Computed values

With DFT (PBEsol), we obtain for CPb3 (No. 67) a formation energy per atom of 0.92 eV per atom.